Calculated properties

r²SCAN+rVV10 predicts that a slab model of the monoclinic ZrO2 (010) surface (P21/c, free-standing, 6 cation layers) (2 N substituted for 3 O, 1× per 27 Å² surface cell on each side) (remark: not checked against measurements) has an in-plane surface stress τ in the direction of the 5.13 Å cell vector (positive in tension) of -5.31 N/m, a τ_⊥ (surface stress normal to the 5.13 Å cell edge, tension positive) of -2.76 N/m and a shear surface stress along the 5.13 Å cell edge (absolute value) of 2.83 N/m. optB88-vdW//rev-vdW-DF2 predicts that the reaction 9/2 [Cu(iPr-amd)]2(g) + 9 [Al(CH3)2Cl]2(g) → Cu9Al4(s) + 9 Al(iPr-amd)Cl2(g) + 5 Al(CH3)3(g) + 21 CH3(g) (iPr-amd: N,N'-diisopropylacetamidinate) (remark: this method missed its lab check, putting depositions too far uphill) has an electronic energy change of the reaction, ΔE of 29.10 eV, a reaction free energy at 200 °C with each gas at 1 bar of 10.96 eV, a reaction free energy at 300 °C with each gas at 1 bar of 7.65 eV and a reaction free energy at 400 °C with each gas at 1 bar of 4.38 eV. r2SCAN gives (110) cleavage of TiO2 (titanium dioxide) (I41/amd, #141) (anatase structure, cut between atomic planes 1.34 Å apart, with Ti and O outermost on both sides) a rigid-body separation energy E_sep at a crack opening of 0.15 Å of 0.154 J/m2, a rigid-body separation energy E_sep at a crack opening of 0.3 Å of 0.524 J/m2, a rigid-body separation energy E_sep at a crack opening of 0.45 Å of 0.997 J/m2, a rigid-body separation energy E_sep at a crack opening of 0.53 Å of 1.265 J/m2, a rigid-body separation energy E_sep at a crack opening of 0.6 Å of 1.500 J/m2 and a rigid-body separation energy E_sep at a crack opening of 0.8 Å of 2.140 J/m2. PW6B95-D3(BJ) on a saddle from the learned potential OrbMol-v2 predicts that the homogeneous gas reaction in which RuOF4 and GeH4 swap ligands to yield RuH(O)F3 and GeH3F (remark: not checked against measurements; DFT didn't confirm this saddle) has a saddle-point electronic energy on the singlet PES relative to the reactant asymptote of 23.1 kJ/mol. r²SCAN ΔSCF gives a complex of magnesium substituting for silicon and an interstitial lithium atom in alpha-quartz silica (charge -1, atom: Mg with 4 O at 1.86 to 1.95 Å, part of the defect) (remark: such values missed their lab check, which had only other elements; the frozen core may make Mg's shifts 10 to 20% too large) a Mg 2p XPS chemical shift vs. Mg on the Si site (q = -2) of 1.37 eV, a Mg 2p BE shift due to initial-state effects, relative to the Mg-on-Si defect at q = -2 of 1.35 eV and a final-state relaxation contribution to the Mg 2p BE shift (reference: Mg on the Si sublattice at charge -2) of 0.02 eV. r2SCAN predicts that diffusion of Ta atoms along the Σ5 (210) symmetric tilt grain boundary ([001] tilt axis) in bcc Mo (remark: this method missed its lab check; may depend on the cell's width) has a relative energy of the substitutional Ta–vacancy pair on Mo sites, referenced to the most stable Ta state there of 0.56 eV. optB86b-vdW on r²SCAN geometries predicts that potassium substituting for silicon in NbSi2 (niobium disilicide) (P6222, #180) (chemical-potential range limited by precipitation of the pure elements or by vacancies forming spontaneously, without other compounds as competing phases) (remark: not checked against measurements) has a heat of solution of bulk potassium at the Nb-rich limit of 5.09 eV and a heat of solution of bulk potassium at the Si-rich limit of 5.89 eV. r2SCAN predicts that an added helium atom in amorphous Ti42Si8N50 (single cell, highest saddle of the easiest percolating path, neighbours Ti 1.96, N 2.17, N 2.25 Å, no ZPE) (remark: not checked against measurements; a cell of the glass isn't fully settled; the settled glass's own saddles weren't calculated, which makes the barrier unsure; for H in metallic glasses such barriers are mostly above the measured ones; a learned potential made the glass) has an activation energy of permeation per atom, from He gas of 1.88 eV. PBEsol on r²SCAN+rVV10 geometries predicts that a shorted metal-ferroelectric-metal structure of Pca2_1 ZrO2(111) with Ru(0001) as top and bottom electrodes (6 cation planes thick, hcp Ru strained to fit the film, abrupt single-domain model, polarization counted from cubic fluorite, with 1/2 N added for each outermost cation at its top interface, polarized toward the top interface) (remark: not checked against measurements) has an E_⊥ in the film (normal to the film plane, negative if opposing P) of 2.1 MV/cm. r²SCAN+rVV10 predicts that the etch step (*N)2(*NH)SiF + HF(g) + H2O(g) → (*N)(*NH)SiF2 + *NH + H2O(g) (HF breaking the Si-N back bond (to *N), with H2O as the proton's relay) on F/NH-terminated a-Si3N4 (4.3 F/nm², 4.3 NH/nm²) (fourfold-coordinated Si, initially 1.59 Å from F and 1.69/1.80/1.84 Å from its N neighbors, 1.80 Å bond dissociates, 1.16 nm² simulation cell) (remark: one patch of a glass that a learned potential made; one site of one small amorphous model; the surface is metastable, as it has a lower form) has a calculated gap between the highest occupied and lowest unoccupied levels of the thin slab before reaction, including surface states of 4.04 eV and a calculated energy gap E_g of the thin slab with its surface states at the transition state of 4.18 eV. r²SCAN+rVV10//rev-vdW-DF2 gives CHCHN_ad → HCN_ad + CH_ad on NiSi(010) (Ni/Si-term., b < a < c) (remark: not checked against measurements) a ΔE_rxn (species adsorbed separately) of 0.13 eV. a mean-field microkinetic model on r²SCAN+rVV10//rev-vdW-DF2 (worse than guessing on published processes) predicts that thermal ALD of Ni on Ni(111) from Ni(acac)2, then Si2H6 (doses: 10 Pa for 2 s then 100 Pa for 10 s, with 5 s purges, acac: acetylacetonate) (remark: this model missed its lab check; the model has no sink for the precursor's carbon, so any that stays limits growth; no growth of Ni, with solid SiC favoured; that may be false, as this functional puts deposition too far uphill) has a net Ni gain per ALD cycle at a substrate temperature of 100 °C of 0.00 atoms/nm², a net Ni gain per ALD cycle at a substrate temperature of 200 °C of 0.00 atoms/nm², a net Ni gain per ALD cycle at a substrate temperature of 300 °C of 0.00 atoms/nm² and a net Ni gain per ALD cycle at a substrate temperature of 400 °C of 0.00 atoms/nm².